Calculated properties

ordered Hg₀.₂₅Zn₀.₇₅S (P3m1), (112̄0) surface, 7.7-Å-thick slab; r²SCAN; specific surface energy 0.37 J m⁻²
TiPtAu (I4mm), (1 1 0) surface, 9.4-Å-thick slab; PET-MAD-S 1.6 (machine-learned potential); specific surface energy 1.48 J m⁻²
Ta₅WRu₄ (P4/mmm), (1 1 0) surface, 9.0-Å-thick slab; MACE-MPA-0 (machine-learned potential); specific surface energy 2.14 J m⁻²
Fe₃Al₅ (P4/mmm), (1 1 0) surface, 6.2-Å-thick slab; PBEsol; electron work function 4.67 eV
CaIrFeGe2 (I-4m2); PBEsol; N(E) within ~0.2 eV of EF 0.708 states/eV per atom; spin polarisation in the vicinity of the Fermi level -53.00 %; isotropic shear modulus μ (Hill approximation) 56.37 GPa; modulus of elasticity (Hill average) 145.9 GPa; C11 195.6 GPa; C12 70.22 GPa
Rh₄Ni (I4/m), neutral Ni(Rh) center, in the rhodium-rich limit, using a cell of 30 atoms; PBEsol; defect formation enthalpy ΔHf 0.04 eV
hexagonal delafossite YCuO₂; SevenNet-0 (machine-learned potential); mean atomic volume 15.8 Å³/atom
SrLaO4 (Cm), (010) surface, 10.1 Å film; r2SCAN+D3(BJ)-ATM; specific surface energy 0.91 J m⁻²
In₂AlN₃ (Cm), neutral Va(In) center (site 3 of 4), 36 atoms/cell; r²SCAN; net magnetic moment of the simulation cell (spin only) 3.001 μB; largest local spin magnetic moment μ_spin 0.500 μB
Hf₆MnAsP (P6̄); MACE-MPA-0 (machine-learned potential); transverse sound velocity vt of the polycrystalline aggregate 2.079 km s⁻¹; θD^el 262.7 K
Mg4La2AuAg (Amm2); PBEsol; mean atomic volume 24.2 Å³/atom
juangodoyite Na2CuC2O6 (P21/c), Pb substituting for Na, 1 in 8; r2SCAN+rVV10; theoretical largest gap near EF 2.372 eV; theoretical occupied-unoccupied gap 0.000 eV